Simulation summary

Compound	Space group	System	Functional	Remark	Volume per atom [Å³/atom]
Al2Ag2S3Se	C2, monoclinic	-	DFT (r2SCAN)	-	22
Ga4In2Te3SSe2	Cm, monoclinic	-	r²SCAN+D3(BJ)	-	29
ZrHfRu2	P4/mmm	-	optB86b-vdW	-	17
AlGeO3	P-31m, trigonal	5 GPa	optPBE-vdW	-	12
Ga2BAs3	P3m1, trigonal	-	PET-OMat-S (machine-learned potential)	-	20
AgGeSeF	P4/nmm	-	DFT (r2SCAN)	-	18
Mo2RuRh3Si2	I4mm	-1.6% uniaxial strain along [110]	DFT (r2SCAN)	-	13
EuPtAgGe2	I-4m2	-	DFT (r2SCAN)	not the ground state	20
BeS	P42/mnm, tetragonal	-	SCAN	-	15
AlZn2PdY4	R-3m, rhombohedral	-	DFT (r2SCAN)	-	23
Ba3Pd3Zn3CdSi2	Cm	-	hybrid DFT (HSE06)	-	25
AlIn2AsSb2	P3m1, trigonal	(0001) in-plane biaxial strain of +2%	r²SCAN+SOC	-	32